bixbyite indium sesquioxide, iridium dopant on an indium site, charge +3, spin 3/2, on the In site with 6 O at a mean 2.18 Å, about S6 symmetry, nucleus: In with 6 O at 2.09 to 2.38 Å, 3.4 Å from the atom with the most spin, mean of 6 alike by DD-PBE0 on HSE06 geometries (remark: the sign means little, as η is near 1) => NQCC of ¹¹⁵In 206 MHz